Formula & Symmetry & Case & Theory & Seebeck coefficient without doping at 900 K [μV/K] \\
\hline
La$_{3}$Au$_{3}$Sb$_{4}$ (lanthanum gold antimonide) & I$\bar{4}$3d & temperature: 900, bands: hse06 & Boltzmann transport at a constant relaxation time (r²SCAN's bands fitted to HSE06's, with spin-orbit coupling) & -297 \\